Calculated properties

Within PBEsol+D3(BJ), a Ge_{Al} center (site 1 of 5) in Al5 In1 N6 (space group P3m1, #156) (20% Ge) (remark: doubtful) is found to have a total magnetization of the cell of 0.086 μB and a largest local spin magnetic moment μ_spin of 0.009 μB.
Within r²SCAN, La1 Ni2 Si1(11-20) (space group R-3m, #166) (4.0 Å film) is found to have an electron work function of 3.57 eV.
ordered AlP0.2Sb0.2As0.6 (space group Cm, #8) was studied in PET-OMat-S (machine-learned potential), where its volume per atom equals 24.2 Å³/atom.
A Ni_{Pt} center in L12 PtAu3 (space group Pm-3m, #221) (1 in 8) was studied in GGA-PBEsol, where its a-axis lattice constant equals 4.027 Å, its ⟨d⟩ from the doped site to its 12 NNs equals 2.812 Å and its ΔV/V (per-atom volumes) equals -0.726 %.
Mn1 Nb1(010) (space group Cmmm, #65) (6.7 Å film) was studied in LDA, where its electron work function equals 4.22 eV.
Ge1 Mg1 N2(11-20) (space group P3m1, #156) (6.5 Å film) was studied in PBE+D3(BJ), where its electron affinity χ equals 3.82 eV.
Within MS2, a free-standing 2D crystal of Ga1 S1 (space group P6_3mc, #186) (3 layers) is found to have an electron affinity χ of 3.83 eV.
Within LDA, a Cu_{Cd} center (3-fold site) in As1 Br1 Cd2 (space group R3m, #160) (1 in 14) (remark: doubtful) is found to have a total magnetization of the cell of 0.199 μB and a largest local spin magnetic moment μ_spin of 0.035 μB.
TiSi2-type TiGe2(100) (3.7 Å film) was studied in r²SCAN, where its electron work function equals 4.14 eV.
Within r²SCAN, Ce1 Cu2 Ge1 Si1 (space group I4mm, #107) is found to have a largest local spin magnetic moment μ_spin of 0.831 μB.
The (110) surface of ZrPtSn (space group F-43m) (13.6 Å film) was studied in optB88-vdW (remark: doubtful: it includes the strain energy of another functional's geometry), where its specific surface energy equals 1.91 J/m^2.
The (100) surface of orthorhombic ZnGeN2 (space group Pna21) (8.2 Å film) was studied in GGA-PBEsol, where its ionization potential equals 5.58 eV.
Within HSE06@PBE, NaCl-type BaTe(110) (17.5 Å film) is found to have a calculated energy band gap of 2.02 eV.
Within LDA, ordered Mg0.5Cd0.25Zn0.25O (space group P3m1, #156) is found to have an a-axis lattice constant of 3.278 Å, a lattice parameter c of 10.63 Å, a crystallographic density D_x of 4.873 g/cm^3, an average nearest-neighbor distance ⟨d_NN⟩ of 1.967 Å and a shortest interatomic contact of 1.932 Å.
Within GGA-PBEsol, S substituting for Se in Cd3ZnSe4 (space group P-43m) (1 in 16) is found to have a substitution energy of -0.15 eV.
Within GGA-PBE, a Vac_{O}[0] center (1-fold site) in tetragonal PbTiO3 (space group P4mm, #99) (30-atom cell) is found to have an average outward movement of the atoms coordinating the defect site of 0.095 Å and a max. displacement of host atoms of 0.095 Å.
Within optB88-vdW, As1 Br2 Pb2 Rb1(11-20) (space group P-6m2, #187) (6.4 Å film) (remark: doubtful: it includes the strain energy of another functional's geometry) is found to have a specific surface energy of 0.47 J/m^2.
Within GGA-PBE, YRu2Si2 (space group I4/mmm) is found to have a near-Fermi-level density of states (DOS, window half-width ≈ 0.2 eV) of 0.503 states/eV per atom.
Within r²SCAN, EuTiO3 (space group I4/mcm) is found to have a ΔE_f of -3.51 eV/atom.
P3 S1 Y4 (space group Pm-3m, #221) was studied in SevenNet-0 (machine-learned potential), where its bulk modulus B equals 92 GPa.
ordered Mg0.5Zn0.5Se(11-20) (space group P3m1, #156) (8.3 Å film) was studied in GGA-PBE, where its calculated energy band gap equals 2.35 eV.
An Al_{Ga}[0] center (site 3 of 4) in ordered Ga0.8Al0.2As (space group R3m, #160) (40-atom cell, from the pure elements) was studied in GGA-PBEsol (remark: doubtful), where its defect formation energy equals -0.23 eV.
Within LDA, Au3 Zn1(111) (space group Pm-3m, #221) (4.6 Å film) (remark: doubtful: the k-mesh, or the interpolation on it, may be too coarse) is found to have a near-Fermi-level density of states (DOS, window half-width ≈ 0.2 eV) of 0.494 states/eV per atom.
An In_{Sc}[0] center (site 1 of 2) in Al2 In1 N6 Sc2 Y1 (space group P1, #1) (36-atom cell, from the pure elements) was studied in GGA-PBE, where its defect formation energy equals 3.64 eV.